DFT results

Task: estimate the transition-state theory on HSE06-D3(BJ)//r2SCAN+rVV10 result for Mo(C6H6)2 adsorbed on amorphous SiO₂ surface bearing 4.1 OH groups per nm² (1.45 nm² cell, gas at 10 Pa) (remark: not checked against measurements; a structure isn't fully relaxed; one patch of a glass that a learned potential made; the slab has a lower form).
Answer: log10 of the equilibrium fractional coverage by the intact molecule, ignoring reactions (250 °C) -3.0

Task: estimate the transition-state theory on optB88-vdW//r2SCAN+rVV10 result for aniline adsorbed on bare NiSi(010), in the setting Pnma, whose b is the shortest axis (1.13 nm² cell, gas at 10 Pa) (remark: not checked against measurements; the slab has a lower form).
Answer: log10 of the equilibrium fractional coverage by the intact molecule, ignoring reactions (250 °C) 0.0